First-principles data

melt-quenched amorphous InGaZnO4 (quench rate 3 K/ps), O atom (bonded to 3 In and 1 Zn at 1.99 to 2.21 Å), defect-free, melt-quenched sample 2 by HSE06 on r2SCAN geometries (remark: such values missed their lab check; a learned potential made the glass) => ¹⁷O quadrupole coupling constant (C_Q) -1.88 MHz